Computed values

crystal, symmetry, functional, elastic constant C44 [GPa], Poisson's ratio (Hill average), longitudinal speed of sound in a polycrystal [km/s], transverse speed of sound in a polycrystal [km/s], elastic Debye temperature [K]
PtTeO4, I-4, PBEsol, 14.62, 0.315, 2.802, 1.457, 196.6